compound & space group & method & remark & formation energy [eV/atom] & experimental value \\
\hline
SrMgPd2Cd & I-4m2 & TM & - & -0.41 & - \\
Ag8In3 & C2/m & MACE-MPA-0 (machine-learned potential) & - & -0.06 & - \\
tetragonal LaY4In5 intermetallic & P4/mmm, #123 & PBEsol & - & -0.55 & - \\
MnFe2Pt2Ni5 & P4mm & vdW-DF2 & doubtful: it includes the strain energy of another functional's geometry & 0.04 & - \\
Ti6In2N & P-3m1 & r2SCAN+SOC & - & -0.66 & - \\
TiIr2B4 & Immm & r2SCAN & doubtful: it includes the strain energy of another functional's geometry & -0.53 & - \\
cubic barium platinum nickel selenide Ba2PtNiSe6 & Fm-3m, #225 & r2SCAN-L & - & -0.87 & - \\
ZrPtSe2Te2 & P-3m1 & vdW-DF-cx & doubtful: it includes the strain energy of another functional's geometry & -0.60 & - \\
tetragonal cadmium lanthanum indium silicide Cd2LaInSi & I4mm, #107 & SCAN & doubtful: it includes the strain energy of another functional's geometry & -0.37 & - \\
Pb2CdSn2S5 & R-3m & r2SCAN & - & -0.56 & - \\
Au2TaSe & R-3m & RPA@r2SCAN & doubtful: it includes the strain energy of another functional's geometry & 0.33 & - \\
cubic manganese silicide Mn3Si & Pm-3n, #223 & r2SCAN & doubtful: the run may have ended in a false, metastable or unconverged electronic or spin state & -0.05 & Mn3Si (Fm-3m): formation enthalpy = -114 kJ/mol (298 K) \\
tetragonal Ta2MnIn intermetallic & P4/mmm, #123 & RPA@PBEsol & doubtful: it includes the strain energy of another functional's geometry & 0.01 & - \\
In8Al2AsPSb8 & C222 & r2SCAN & - & -0.25 & - \\
monoclinic BaSiS3 & C2/m, #12 & r2SCAN & - & -1.58 & - \\
hexagonal titanium cobalt germanide TiCo6Ge6 & P6/mmm, #191 & PBEsol & - & -0.37 & - \\
rhombohedral hafnium tantalum vanadium carbide HfTa2VC3 & R3m, #160 & MACE-MPA-0 (machine-learned potential) & - & -0.61 & - \\
rhombohedral lead zinc selenide Pb4Zn3Se7 & R3m, #160 & PET-OMat-S (machine-learned potential) & - & -0.47 & - \\
orthorhombic copper aluminum selenide CuAlSe2 & Pmn21, #31 & PBEsol & - & -0.53 & - \\
triclinic ordered Zr0.5Ti0.5Se3 & P-1, #2 & r2SCAN+D3(BJ) & - & -1.10 & - \\
trigonal Zr3SSe3Te2 & P3m1, #156 & r2SCAN-L & doubtful: it includes the strain energy of another functional's geometry & -1.37 & - \\
Mn3GaVSe8 & R3m & r2SCAN & doubtful: it includes the strain energy of another functional's geometry & -0.68 & - \\
monoclinic Ti2NbSiGe5 & C2, #5 & r2SCAN & - & -0.40 & - \\
monoclinic SrAuAg intermetallic & C2/m, #12 & LDA & - & -0.52 & - \\
tetragonal Ti2CrZn intermetallic & P4/mmm, #123 & MACE-MPA-0 (machine-learned potential) & - & -0.13 & - \\
cubic lithium lutetium nickel germanide LiLuNiGe & F-43m, #216 & PET-OMat-S (machine-learned potential) & - & -0.57 & - \\
rhombohedral vanadium antimonide V3Sb2 & R-3m, #166 & PBEsol & - & -0.18 & - \\
tetragonal Sc8Ru2ZnCu intermetallic & I4/mmm, #139 & PBEsol & - & -0.29 & - \\
RbCrTe2O8 & P-3 & HSE06 & - & -1.29 & - \\
tetragonal In5N2P2Sb & I-4m2, #119 & PET-OMat-S (machine-learned potential) & - & 0.07 & - \\
Mg2Hg2ZnTe5 & I-4m2 & PBEsol & - & -0.45 & - \\
Sr3ZnBi2O9 & P-3m1 & LDA & doubtful: it includes the strain energy of another functional's geometry & -2.13 & - \\